DFT results

r2SCAN run on NaInSe2 (sodium indium selenide) (R-3m) finished: lattice thermal conductivity along a at 300 K by the Boltzmann equation in r2SCAN = 2.31 W/(m K), lattice thermal conductivity along b at 300 K by the Boltzmann equation in r2SCAN = 2.31 W/(m K), lattice thermal conductivity along c at 300 K by the Boltzmann equation in r2SCAN = 1.13 W/(m K), free path beyond which half of the heat is carried at 300 K by the Boltzmann equation in r2SCAN = 6.2 nm, mean lattice thermal conductivity with one isotope of each element at 300 K by the Boltzmann equation in r2SCAN = 1.93 W/(m K), share of the heat-carrying phonons' scattering that is by four-phonon collisions at 300 K by the Boltzmann equation in r2SCAN = 12.5 %
r2SCAN+rVV10 run on Cs2Te3 (Cmc21) finished: shear modulus = 8 GPa, Young's modulus = 20 GPa
crystal optics for second-harmonic generation (r2SCAN's bands, shifted to HSE06's gap) run on ferroelectric orthorhombic HfO2 finished: shortest phase-matched harmonic = 435 nm, birefringence at 1064 nm = 0.046, walk-off of the best phase-matched direction at 1064 nm = 1.0 degrees
r2SCAN+rVV10 run on La3InTe6 (P21/m) finished: volume = 34.0 Å³/atom
r2SCAN run on SnTe2 (tin telluride) (P-3m1), (01-11) facet finished: work function = 5.44 eV
r2SCAN run on CuHg2BSe4 (I-4) finished: theoretical band gap = 0.00 eV
r2SCAN run on Mg3Ga2Se6 (C2) finished: bulk modulus = 41 GPa
r2SCAN run on Mn-Cu-Al compound Mn2CuAl3 (Cmmm) (remark: the magnetic order is undecided) finished: net magnetic moment = 0.00 μB/atom
Boltzmann equation in r2SCAN+U run on YCu3Cr4O12 (Im-3) (remark: without scattering by electrons or spins) finished: ratio of the best direction's lattice thermal conductivity to the worst's at 300 K by the Boltzmann equation in r2SCAN+U = 1.00, lattice thermal conductivity in its worst direction at 300 K by the Boltzmann equation in r2SCAN+U = 7.69 W/(m K), mean lattice thermal conductivity in r2SCAN+U at 300 K = 7.69 W/(m K)
PBEsol, with the gap widened to HSE06's run on defect chalcopyrite CdGa2Te4 (I-4) finished: electronic permittivity with the gap widened to HSE06's = 8.6, static permittivity with the gap widened to HSE06's = 11.6
Boltzmann equation in r2SCAN run on cubic Hf3N4 (I-43d) finished: ratio of the best direction's lattice thermal conductivity to the worst's at 300 K by the Boltzmann equation in r2SCAN = 1.00, lattice thermal conductivity in its worst direction at 300 K by the Boltzmann equation in r2SCAN = 6.77 W/(m K), mean width of the phonons, as a share of their frequency, at 300 K by the Boltzmann equation in r2SCAN = 1.37 %, mean lattice thermal conductivity in r2SCAN at 300 K = 6.77 W/(m K)
r2SCAN+rVV10 run on Hg2Zn2Te3Se (C2) finished: volume = 29.7 Å³/atom
HSEsol run on Ga2SnTe (gallium tin telluride) (I-42d) finished: formation energy = -0.18 eV/atom
r2SCAN run on Ta-Nb-W compound Ta3NbW (C2/m) finished: formation energy = -0.04 eV/atom
Meep, on r2SCAN with the gap of HSE06 run on Sr3Bi2Nb3O14 (P-1) finished: wire-grid extinction ratio at 365 nm = 1.6 dB, wire-grid transmittance at 365 nm = 91 %
r2SCAN run on AgMg2GaTe4 (I-42m) finished: net magnetic moment = 0.00 μB/atom
Meep, on r2SCAN run on Sc-Zr-Ru compound ScZrRu2 (Fm-3m), gap: HSE06, wavelength: 365, period: 100, width: 30, height: 200 finished: wire-grid transmittance at 365 nm = 51 %
r2SCAN run on In4SnS8 (indium tin sulfide) (R3m), gap: own, wavelength: 589, thickness: 500 finished: theoretical height of the onset of absorption above the band gap = 0.97 eV, theoretical Kane energy of the transition across the least direct gap = 0.11 eV, refractive index at 589 nm = 2.73, birefringence at 589 nm = 0.026
QSGW run on MgHfO3 (magnesium hafnium oxide) (R3c) finished: least direct gap by QSGW = 8.78 eV
r2SCAN+rVV10 run on Cs3Ag3P2 (cesium silver phosphide) (R-3m) finished: volume = 30.7 Å³/atom
r2SCAN run on HfZr5Si4 (hafnium zirconium silicide) (Amm2) finished: density = 6.68 g/cm³, cohesive energy = 6.26 eV/atom, states at Fermi level = 0.74 per eV per atom
r2SCAN+rVV10 run on Al2SbSe4 (P4/nnc) finished: lattice thermal conductivity in its best direction at 300 K by the Boltzmann equation in r2SCAN = 4.33 W/(m K)
r2SCAN, with independent particles run on half-Heusler YPtBi finished: film's extinction coefficient k at 365 nm = 1.76, film's refractive index n at 365 nm = 2.49
r2SCAN run on MgSiO3 (Pbcn) finished: bulk modulus = 116 GPa; vs observed: bulk modulus = 112 GPa (protoenstatite, 298 K, adiabatic)